Calculations on AuSn2 [Pbca] with PET-OMat-S (machine-learned potential) yield a formation energy of -0.13 eV/atom. Experiment gives it a formation enthalpy of -42.43 kJ/mol (ε, 273 K).
With PBEsol, we obtain for triclinic Rh2AgCu [P1] a density of states within about 0.4 eV of the Fermi level of 1.090 states/eV per atom.
Calculations on rhombohedral Zn2SSe [R3m] with WC yield a computed smallest direct gap of 1.212 eV.
With LDA, we obtain for orthorhombic Mg4ZnO5 [Immm] a volume of 9.1 Å³/atom.
Calculations on the (001) facet of rutile WO2 [P4_2/mnm] (6.8 Å thin film) with PBE yield a surface energy of 1.56 J/m2.
Calculations on the (100) facet of monoclinic CrMnB8 [C2/m] (10.8 Å thin film) with r2SCAN+rVV10 yield a density of states within about 0.2 eV of the Fermi level of 0.158 states/eV per atom.
With r2SCAN+rVV10, we obtain for the (110) facet of alpha-GdC2 (5.2 Å thin film) (remark: not the ground state) a work function of 2.45 eV.
Calculations on a neutral F vacancy (site 4 of 4) in MnNi3F8 [P2/m] (24-atom cell, from the pure elements) with PBEsol yield a formation energy of 4.35 eV.
Calculations on the (100) facet of orthorhombic Zn5SeTe4 [Imm2] (8.5 Å thin film) with PBEsol yield a computed band gap of 1.84 eV.
With PBEsol, we obtain for the (010) surface of TiNbSi4 [Amm2] (7.0 Å film) a surface energy of 2.06 J/m2.
Calculations on the (100) facet of monoclinic Na5Cl3Br2 [C2/m] (18.2 Å thin film) with BLYP (remark: doubtful: it includes the strain energy of another functional's geometry) yield a surface energy of 0.15 J/m2.
With LAK, we obtain for the (010) facet of monoclinic Ge3SSeTe [Cm] (8.0 Å thin film) an electron affinity of 3.92 eV.